Calculated properties

At the DFT (PBEsol) level, SmAl3(BO3)4 (R32) shows a PBEsol band gap excluding f states (at the Hubbard-I valence) of 5.3 eV.